First-principles data

Crystal  Space group  Theory  Result
La3Rh7Au2  R-3m, rhombohedral  r2SCAN  5d orbital population per Au atom (occupied states) 9.5; Au 5d-band center vs. E_F (occupied states) -4.85 eV
MnPt8Ga2  C2/m  r2SCAN  formation energy -0.4 eV per atom
Ta14Ni  P42/mnm, tetragonal  r2SCAN  formation energy 0.0 eV per atom
Ca5Si2N6  C2/m, monoclinic  r2SCAN  m_h* along b 1.1 m_e; hole effective mass at 26° from the normal to the bc plane 1.5 m_e; hole mass 26° off the c-axis 6.0 m_e